Computed values

Ir3NiSi2 [P-4m2] was studied in r²SCAN+rVV10, where its density of states within about 0.4 eV of the Fermi level equals 0.562 states/eV per atom.
Within HISS, Se_Te (next to 3 Ag and 3 Sb) in Ag4GeSb3Te8 [No. 166] (substitution level 1/16) is found to have a density of states within about 0.4 eV of the Fermi level of 0.208 states/eV per atom.
Within DFT-LDA, In2VO5 [Cmcm] is found to have a density of states within about 0.4 eV of the Fermi level of 0.353 states/eV per atom, a spin polarisation near the Fermi level of 96.43 % and a largest spin moment on one atom of 1.032 μB.
Va_C^0 (next to 6 V) in V3MnGa2C2 [No. 156] (32-atom simulation cell) was studied in r²SCAN, where its density of states within about 0.4 eV of the Fermi level equals 0.533 states/eV per atom, its spin polarisation near the Fermi level equals -10.21 % and its largest spin moment on one atom equals 2.758 μB.